Computed values

Compound, Symmetry, Functional, Transverse speed of sound in a polycrystal [km/s], Elastic Debye temperature [K]
CoCu₄Pt₅, #123, r2SCAN, 2.166, 304.6
Ni₅PdSnSr₂, #8, PET-OMat-S (machine-learned potential), 1.893, 242.9
SrCaCu2O4, I4/mmm, PBEsol, 3.658, 524.2
Co₂Ni₉Pt, #164, MACE-MPA-0 (machine-learned potential), 3.139, 463.7
Sr3Pd6Sn3As2P, Fmm2, PET-MAD-S 1.6 (machine-learned potential), 1.747, 210.8
Au₈Hf₃In₄Zr₅, #38, r2SCAN, 2.205, 269.7
HfIn₂Pd₁₂Zr, #139, PET-OMat-S (machine-learned potential), 2.360, 310.0
Ag₂Nb₂S₅Se, #8, PET-OMAD-S (machine-learned potential), 2.332, 296.7
Cu3ScIn2O6, C2/m, MACE-MPA-0 (machine-learned potential), 2.467, 343.4
BrCsI, #8, PBEsol, 0.743, 67.73
Au₂Nb₅Zr, #115, MACE-MPA-0 (machine-learned potential), 2.388, 302.6
Co₃ScTi₂, #123, PBEsol, 2.781, 392.0
NbV2Ru6Zn3, Immm, PET-OMAD-S (machine-learned potential), 3.007, 421.9
BiSb₃Sc₅Te, #8, MACE-MPA-0 (machine-learned potential), 2.616, 291.5
CoCu₅Pt₃, #42, MACE-MPA-0 (machine-learned potential), 2.073, 292.8
SSeSr₆Te₄, #12, MACE-MPA-0 (machine-learned potential), 2.219, 223.6